{"formula": "SbAs₅P₆", "sg": "P31m", "xc": "r2SCAN+D3(BJ)", "electronic density of states near the Fermi level (within about 0.4 eV) [states/eV per atom]": 0.123, "ω_max(Γ) of the simulation cell [cm-1]": 416.5, "AsP–SbP mixing energy (P3̄m1 endmembers as reference) [meV atom⁻¹]": 6.849}
{"formula": "ReMo₂S₅Te", "sg": "Cm", "xc": "rVV10", "electronic density of states near the Fermi level (within about 0.4 eV) [states/eV per atom]": 0.525, "isotropic shear modulus μ (Hill approximation) [GPa]": 27.13, "polycrystalline Young's modulus (Hill) [GPa]": 68.77, "ω_max(Γ) of the simulation cell [cm-1]": 384.3, "ν (Hill average)": 0.267}
{"formula": "MgZnZr₂Bi₂", "sg": "Imma", "xc": "r2SCAN+SOC", "electronic density of states near the Fermi level (within about 0.4 eV) [states/eV per atom]": 0.460, "MgZrBi–ZnZrBi mixing energy (P4/nmm endmembers as reference) [meV atom⁻¹]": 11.86}
{"formula": "GaAl₅N₃As₃", "sg": "P3m1", "case": "lattice parameters set to GaAl₅N₃P₃ values", "xc": "rMGGAC", "electronic density of states near the Fermi level (within about 0.4 eV) [states/eV per atom]": 0.051}